Simulation summary

Calculations on a bilayer of GaSe-type In2SeTe (Se-In-In-Te from the bottom) in AbbA BaaB stacking (sites lettered from the bottom, anions in capitals) with HSE06-D3(BJ) on r²SCAN+rVV10 geometries (remark: not checked against measurements) yield an electrostatic potential step (vacuum above minus below) of 498.0 mV. With HSE06 on r²SCAN geometries, we obtain for an O atom (neighbours Ga at 1.93 Å (which has 4 O), Ga at 1.99 Å (5 O), Zn at 2.06 Å (4 O), In at 2.29 Å (6 O); 2.32 Å from the defect) at an O vacancy with one H 6.8 Å away (charge +1; as H on metal; the missing O was bonded to 2 In, 1 Ga and 1 Zn; the metals nearest to the vacant site are Zn at 1.9 Å, In at 1.9 Å, Ga at 2.3 Å, In at 2.5 Å and In at 3.4 Å) in amorphous 3:2:1 indium-gallium-zinc oxide (remark: such values missed their lab check; a learned potential made the glass; includes a lasting rearrangement of the glass) a quadrupole coupling C_Q of ¹⁷O of 2.40 MHz and a field-gradient asymmetry η of 0.28. With rev-vdW-DF2, we obtain for a bilayer of α-In2Se3-type Al2Te3 (fourfold side up) on α-In2Se3-type Al2Te3 (fourfold side down) midway between AbBcA BcAaB and AbBcA CaBbC stacking (sites lettered from the bottom, anions in capitals) (remark: not checked against measurements; sensitive to the choice of valence shells) an energy relative to AbBcA BcAaB stacking of 30.08 meV per unit cell and an interlayer spacing between the facing atomic planes of 3.523 Å. With PBEsol, we obtain for the band of the Al-N stretch of NH bonded to Al and Mo (mixed with the Mo-N stretch of NH bonded to Al and Mo; one mode per cell) at the reacting site after the step N-H* + MoO2Cl2 → N-MoO2Cl* + HCl on AlN(10-10) with NH2 and H coadsorbed one per site on all first-layer Al and N atoms respectively (0.9 nm² cell) (remark: not checked against measurements; the product may have lower forms; rough, from few k-points) an infrared intensity (per cell, summed over both in-plane directions) of 170 km/mol. Calculations on Zn-doped GaSb (F-43m, 2.7×10²⁰ cm⁻³, 1.56% of Ga sites substituted) (periodic array of neutral dopants, at the undoped r2SCAN+rVV10 lattice, no spin-orbit coupling) with r2SCAN (remark: not checked against measurements) yield a number of free holes per dopant of 1. With r²SCAN molecular dynamics, we obtain for one impact of a neutral 5 eV Cl atom on non-crystalline SiO2 having 1.4 free OH groups per nm² of surface (incident along the normal, on a line that passes 0.34 Å from O 0.6 Å below the top and 1.46 Å from Si 1.2 Å below the top, slab at 0 K, depths below the host's highest atom, negative above it) (remark: one trajectory, not a mean; a learned potential made the glass) a distance from the projectile to its nearest atom (at 1.3 fs) of 3.34 Å, a distance from the projectile to its nearest atom (at 13.3 fs) of 2.71 Å, a distance from the projectile to its nearest atom (at 25.3 fs) of 2.09 Å, a distance from the projectile to its nearest atom (at 35.8 fs) of 1.82 Å, a distance from the projectile to its nearest atom (at 41.8 fs) of 1.92 Å and a distance from the projectile to its nearest atom (at 71.8 fs) of 1.93 Å. With HSE06, we obtain for the Sn-H pair (Sn_Ga–H_i) in zinc-blende GaAs [F-43m] (charge +1, spin 1/2, about C3v symmetry, nucleus: As with 1 H at 1.56 Å, 3 Ga at 2.48 Å and 1 Sn at 2.95 Å, 2.95 Å from the atom with the most spin) (remark: this charge is never the stable one) a quadrupole coupling eQVzz/h of ⁷⁵As of 79.8 MHz, a field-gradient asymmetry η of 0.00, a net spin on the atom (in its Voronoi cell) of 0.042 electrons, a net s spin on the atom (in its PAW sphere) of 0.017 electrons, a net p spin on the atom (in its PAW sphere) of -0.024 electrons and a net d spin on the atom (in its PAW sphere) of 0.019 electrons. With RPBE//r²SCAN+rVV10, we obtain for the reaction La(SCH3)* + Cl* + CH3SH(g) → La(SCH3)2* + HCl(g) at a top La atom (originally bonded to 8 Cl) on (10-10) facet of LaCl3 (1.96 nm² cell) (remark: not checked against measurements) a reaction energy of the ligand's uptake of 0.64 eV. Calculations on an O atom (bonded to 1 In and 2 Ga; 3.08 Å from the defect) at interstitial H (charge -1; as a hydroxyl; nearest metals Ga at 2.5 Å, Ga at 2.6 Å, In at 2.7 Å, In at 3.2 Å and Ga at 3.2 Å) in amorphous indium gallium oxide with an atomic In:Ga ratio of 1:2 with HSE06 on r²SCAN geometries (remark: such values missed their lab check; a learned potential made the glass; metals trap two of the electrons, and in HSE06 such forms are almost never as stable as charge +1) yield a quadrupole coupling C_Q of ¹⁷O of 5.76 MHz. With r²SCAN on r²SCAN+rVV10 geometries, we obtain for a freestanding (111)-oriented ZrO2 thin film 6 cation layers thick, cut from the ferroelectric orthorhombic Pca2_1 phase (polar axis c, with 1 × (OH⁻ added on the positive face and H⁺ added on the negative face), doped with 2 Gd for Zr and 1 O vacancy per 46 Å² cell, dopants in the outermost cation layer at the polarization's negative face) (remark: the same calculation in r2SCAN+rVV10 missed its lab check; includes a lasting rearrangement of the host; the doped film is only metastable with the dopants in the middle) a segregation energy from the film's middle (negative if favorable) of -0.636 eV per Gd. With rev-vdW-DF2, we obtain for an ordered monolayer of the alkyne C10H18 (R-C≡CH → RCC* + ½ H2, R = octyl) on bare Ir(111) surface (3.93 molecules per nm², 1 per cell) (remark: this kind of calculation missed its lab check; such changes were mostly too negative) a change in work function on coating of -1.88 eV. Calculations on a Zn atom (bonded to 4 O; to 5 O without the defect; 3.36 Å from the defect) at an O vacancy holding one H (charge -1; as H on metal; the missing O was bonded to 4 Zn; nearest metals Zn at 1.8 Å, Zn at 1.8 Å, Zn at 2.0 Å, Zn at 2.2 Å and Ga at 3.1 Å) in amorphous gallium zinc oxide with an atomic Ga:Zn ratio of 1:2 with r2SCAN (remark: not checked against measurements; a learned potential made the glass; it may ionize in a larger cell; metals trap two of the electrons, and in HSE06 such forms are almost never as stable as charge +1; without the cell's charged background, about 0.2 eV higher per unit of positive charge; with the core hole its sign may differ) yield an initial-state Zn 1s binding-energy shift (relative to its element's mean in the defect-free film) of 0.63 eV and an initial-state Zn 1s binding-energy shift (relative to the same atom without the defect) of 0.21 eV. With transition-state theory on rev-vdW-DF2//r²SCAN+rVV10, we obtain for the reaction O-InCl2* + H2O → O-InCl(OH)* + HCl (co-reactant's ligand exchange; following O-H* + InCl3 → O-InCl2* + HCl; the grafted In is bonded to one O and two OH of the surface) on hydroxylated (010) surface of β-Ga2O3 with terminal and bridging OH densities of 5.8 and 5.8 nm⁻², respectively (1.37 nm² cell) (remark: r2SCAN+rVV10 missed its lab check on barriers; the barrier may be largely the molecule's release from another site; the products lie above the transition state) a log10 of the rate of crossing the barrier in s⁻¹ (from the gas at 1 Torr, per free site, 100 °C) of -1.5, a log10 of the rate of crossing the barrier in s⁻¹ (from the gas at 1 Torr, per free site, 200 °C) of -0.9, a log10 of the rate of crossing the barrier in s⁻¹ (from the gas at 1 Torr, per free site, 300 °C) of -0.5, a log10 of the rate of crossing the barrier in s⁻¹ (from the gas at 1 Torr, per free site, 400 °C) of -0.1, a log10 of the rate constant of crossing the barrier in s⁻¹ (from the adsorbed state, 100 °C) of 0.7 and a log10 of the rate constant of crossing the barrier in s⁻¹ (from the adsorbed state, 200 °C) of 3.3. Calculations on randomly placed S atoms on Si sites in TiSi2 [Fddd] (6.2 per 100 lattice sites, or 9% of the Si sites, atoms at rest, averaged over directions) with PBEsol + Kubo-Greenwood (remark: over 15% unsure, as the sampled cells differ; the extrapolation to zero broadening is over 20% unsure) yield a residual resistivity of 40.6 μΩ cm and a residual resistivity per defect concentration of 6.6 μΩ cm per % of sites. With HSE06, we obtain for Al on Hf's site next to Ta on Hf's site in HfO2 [Pca21] (charge +1, spin 1/2, about C1 symmetry, nucleus: O with 1 Al at 1.95 Å and 2 Hf at 2.33 to 2.46 Å, with the most spin) (remark: the electron may be partly the host's own) a principal ¹⁷O hyperfine value (smallest in size) of 70.0 MHz, a principal ¹⁷O hyperfine value (middle in size) of 70.3 MHz, a principal ¹⁷O hyperfine value (largest in size) of -288 MHz and a core-polarization part of the isotropic ¹⁷O hyperfine coupling of 102 MHz. Calculations on O_i near the a-ZrO2/a-Al2O3 interface (1.5 Å into the amorphous Al2O3 from interface 1, bonded to 1 Al + 3 Zr at charge +2, bonded to 3 Al + 1 Zr at charge -2) with HSE06 (remark: one site in one model) yield a net spin moment (charge state -2) of 0.00 μB, a length of the O atom's shortest bond, to Al (charge state -2) of 1.840 Å and an intrinsic atomic orbital (IAO) charge of the O atom (charge state -2) of -0.88 e. Calculations on a Ga atom (bonded to 4 O; 3.88 Å from the defect) at interstitial H (charge -1; as H on metal; nearest metals In at 1.9 Å, In at 2.1 Å, Ga at 2.8 Å, In at 3.0 Å and Ga at 3.0 Å) in amorphous 1:4:1 indium-gallium-zinc oxide with r2SCAN (remark: not checked against measurements; a learned potential made the glass; usually not the lowest form at this charge; without the cell's charged background, about 0.2 eV higher per unit of positive charge; with the core hole its sign may differ) yield an initial-state Ga 1s binding-energy shift (relative to its element's mean in the defect-free film) of -0.04 eV and an initial-state Ga 1s binding-energy shift (relative to the same atom without the defect) of 0.08 eV. With PBEsol ΔSCF on HSE06 geometries, we obtain for an added O atom (bonded to 2 Si at 1.61 to 1.62 Å with an angle of 152°; 1.4 Å into the amorphous SiO2 from the Si/SiO2 interface at the channel's upper face) at interstitial O (charge 0; 1.4 Å into the amorphous SiO2 from the Si/SiO2 interface at the channel's upper face) in a stack of HfO2-on-SiO2 dielectric stack on the (001) surface of silicon (remark: atoms' shifts narrowly missed their lab check; one small model of the interface; atoms move off their sites) a core-level O 1s binding-energy shift (relative to the mean line inside the amorphous SiO2 on the channel's upper face without the defect) of -0.25 eV, an initial-state part of the O 1s shift (relative to the mean line inside the amorphous SiO2 on the channel's upper face without the defect) of -0.01 eV and a final-state (screening) part of the O 1s shift (relative to the mean line inside the amorphous SiO2 on the channel's upper face without the defect) of -0.24 eV. Calculations on Ga replacing Ni (Ga_Ni) in orthorhombic Ni2Si [Pnma] (the lowest of the inequivalent sites, rich limits set by the pure elements or spontaneous vacancies, ignoring other compounds) with optB86b-vdW on r²SCAN geometries (remark: not checked against measurements) yield a solution energy (Ni-rich, Ga from bulk Ga) of 1.66 eV and a solution energy (Si-rich, Ga from bulk Ga) of 0.86 eV. Calculations on GaN(0001), with three F for every four top Ga atoms, after adsorbing 1.0 HF per nm² (1.05 nm² cell) with r²SCAN+rVV10 (remark: the polar slab has an unscreened field) yield a highest occupied level of the slab's upper half (relative to vacuum) of -7.74 eV and a lowest unoccupied level of the slab's upper half (relative to vacuum) of -5.23 eV. With ωB97M-V//ωB97X-D3(BJ), we obtain for MoI4 + (CH3)3CNH2 → Mo((CH3)3CNH)I3 + HI (protonolysis, gas phase) a Eckart tunneling factor at the highest transition state (100 °C) of 1.9, a Eckart tunneling factor at the highest transition state (200 °C) of 1.5, a Eckart tunneling factor at the highest transition state (300 °C) of 1.3 and a Eckart tunneling factor at the highest transition state (400 °C) of 1.2. Calculations on Rh on Si's site in 4H-SiC [P63mc] (4H polytype, charge -2, spin 3/2, on the hexagonal site of Si, about C3v symmetry) with PBEsol on HSE06 geometries yield a net spin on all the C atoms of 1.25 electrons, a net spin on all the Rh atoms of 1.14 electrons and a net spin on all the Si atoms of 0.62 electrons. Calculations on an O vacancy with added Se near the interface of amorphous Al2O3 on amorphous InGaZnO4 (0.2 Å into the amorphous InGaZnO4 from interface 1) with HISS (remark: one site in one model; a metastable level in HSE06; the passivant doesn't stay bonded at the defect; includes a wider rearrangement of the stack; an unsure charge correction; its depth differs with its charge; the same calculation in HSE06 missed its lab check) yield a transition level above valence band of amorphous InGaZnO4 (+6/+5) of 1.68 eV. With HSE06, we obtain for the Al-Sb pair (Al_Sn–Sb_Sn) in tetragonal rutile SnO2 (charge +1, spin 1/2, about C1 symmetry, nucleus: Sn with 6 O at 2.06 to 2.11 Å, 3.67 Å from the atom with the most spin) a net spin on the atom (in its Voronoi cell) of -0.001 electrons. Calculations on adsorbed AlCl3 on the Al-terminated ZrAl3(110) slab in the D0₂₃ structure with RPBE//rev-vdW-DF2 (remark: the same calculation in rev-vdW-DF2 missed its lab check) yield an adsorption energy (negative if bound) of -1.38 eV and a formation energy (against Al(s), HCl(g) and H2(g)) of -4.27 eV. With r²SCAN with semicore states, we obtain for an O atom (bonded to 2 In and 1 Zn at 1.97 to 2.13 Å) in amorphous 2:1:3 indium-gallium-zinc oxide (defect-free, quenched sample 6) (remark: such values missed their lab check; a learned potential made the glass) a quadrupole coupling C_Q of ¹⁷O of 5.70 MHz. With rev-vdW-DF2, we obtain for tungsten 6-mer on clean hexagonal La2O3(0001) (unreacted with the surface) (remark: the same calculation in r2SCAN+rVV10 missed its lab check; rests on an intact structure that is metastable against reacting with the surface; the program warned about an electronic state; the flat form isn't level) an energy of the heaped or upright form less the flat-lying form of -0.71 eV. With HISS, we obtain for Ga on Zn's site next to interstitial O in InGaZnO4 [P2/m] (with its cations ordered, net spin 0 μB at charge +1 and 1 μB at charge 0, in a metastable form at charge +1) (remark: a lower electronic state was found; one charge is never the lowest (negative U); the pair isn't bound at some charges; from an extrapolated curve; such values missed their lab check) a relaxation energy (charge 0, from the geometry of charge +1) of 4.94 eV. Calculations on the gas-phase protolysis GeH4 + HN(CH3)2 → GeH3N(CH3)2 + H2 with PBE0-D3(BJ)//ωB97X-D3(BJ) yield a reaction enthalpy at 298 K of 14.6 kJ/mol. Calculations on the F-Si pair (F_O–Si_Y) in C-type Y2O3 (charge 0, C1 symmetry) with PBEsol at r²SCAN's lattice yield a mean distance from Si to 3 O neighbours (for the defect's Si) of 1.718 Å and a mean distance from F to 2 Y neighbours (for the defect's F) of 2.264 Å. With LAK + defect scattering theory, we obtain for a single additional B atom in cubic CoSi2 [Fm-3m] (having taken the site of one Co, which it pushed off) (remark: not checked against measurements; less reliable, as a host atom has left its site; probably only metastable against splitting into two defects) a residual resistivity in the dilute limit of 17.2 μΩ cm per at.%. With r²SCAN+rVV10, we obtain for parallel-stacked bilayer GaSe halfway between the AbbA BccB and AbbA CaaC stackings (at -4% biaxial strain, sites lettered from the bottom, anions in capitals) (remark: not checked against measurements) an energy relative to AbbA BccB stacking of 10.94 meV per unit cell and an interlayer spacing between the facing atomic planes of 3.463 Å.